According to PET-OMat-S (machine-learned potential), Al4GaRhSc in P4/mmm has a shear modulus (Hill average) of 58.27 GPa, a Young's modulus (Hill average) of 145.6 GPa, an elastic constant C11 of 192.1 GPa, an elastic constant C12 of 35.77 GPa, an elastic constant C13 of 62.32 GPa and an elastic constant C33 of 165.5 GPa.